Computed values

Task: estimate the r2SCAN result for the La2Pt3PdSn2 (11-20) surface (No. 156) (6.9 Å slab).
Answer: surface energy 1.10 J/m2

Task: estimate the PBEsol result for ZnPb3Si2 (Pn-3m).
Answer: formation energy 0.40 eV/atom

Q: What does r2SCAN give for Cs4IrRhBr10 (No. 139)?
A: The density of states within about 0.4 eV of the Fermi level is 0.610 states/eV per atom, the spin polarisation near the Fermi level is -15.94 % and the largest spin moment on one atom is 0.271 μB.

Task: estimate the optB88-vdW result for a W dopant on a Cr site (W_{Cr}) in BaCrO4 (No. 88) (substituted fraction x = 1/10) (remark: doubtful: it includes the strain energy of another functional's geometry).
Answer: substitution energy -1.24 eV

Q: What does PBEsol give for Fe substituting for Co (site 1 of 2) in NbWCo6 (P-6m2) (1 in 18)?
A: The lattice constant a is 5.069 Å, the lattice constant c is 4.070 Å, the mean distance from the doped site to its 12 nearest neighbours is 2.514 Å and the change in volume per atom is 0.087 %.

Task: estimate the r2SCAN result for the Ti3Mo2Pt (1 1 0) surface (No. 123) (8.9 Å slab).
Answer: work function 4.37 eV

Q: What does HSEsol give for La3ScO (No. 221)?
A: The density of states within about 0.4 eV of the Fermi level is 0.756 states/eV per atom.

Q: What does r2SCAN give for a Sb dopant on a Te site (Sb_{Te}) (site 2 of 2) in Ge4SeTe3 (No. 8) (substituted fraction x = 1/9)?
A: The lattice constant a is 12.01 Å, the lattice constant b is 8.123 Å, the lattice constant c is 4.372 Å, the mean distance from the doped site to its 6 nearest neighbours is 2.932 Å and the change in volume per atom is -1.452 %.

Q: What does HSE06 give for the (100) surface of InPS2Se2 (C2) (8.8 Å film)?
A: The ionization potential is 6.53 eV.

Q: What does LDA give for the Y3Pd (1 0 0) surface (No. 62) (10.4 Å slab) (remark: doubtful: it includes the strain energy of another functional's geometry)?
A: The surface energy is 1.44 J/m2.

Task: estimate the r2SCAN result for the (010) surface of Mg5La6Ag (Cmmm) (16.5 Å film).
Answer: work function 3.12 eV

Task: estimate the N12 result for V3Ga2C (P4132) (remark: doubtful: it includes the strain energy of another functional's geometry).
Answer: formation energy -0.49 eV/atom

Q: What does PBEsol give for weberite-type Y3TaO7 (No. 20)?
A: The formation energy is -3.53 eV/atom.

Task: estimate the HSE06 result for Ga substituting for Al in LaZnAl (P4/nmm) (1 in 8).
Answer: substitution energy -0.21 eV

Task: estimate the r2SCAN result for an Ag dopant on a Mn site (Ag_{Mn}) (next to 4 Co and 4 Mn) in inverse Heusler Mn2CoGa (substituted fraction x = 1/16) (remark: doubtful).
Answer: substitution energy 1.08 eV

Task: estimate the HISS result for the IrCo (0 0 1) surface (No. 141) (5.6 Å slab) (remark: doubtful).
Answer: work function 4.68 eV